DFT results

CN3Nb3Ru (Pm, #6), constrained to the Mo3RuCN3 lattice by optB88-vdW => density of states within about 0.2 eV of the Fermi level 0.367 states/eV per atom
TaTiW2 (Fm-3m, #225) by r2SCAN meta-GGA => density of states within about 0.2 eV of the Fermi level 1.134 states/eV per atom, mean Fermi velocity 5.540 10⁵ m/s, shear modulus (Hill average) 61.61 GPa, Young's modulus (Hill average) 169.5 GPa, elastic constant C11 308.1 GPa, elastic constant C12 186.1 GPa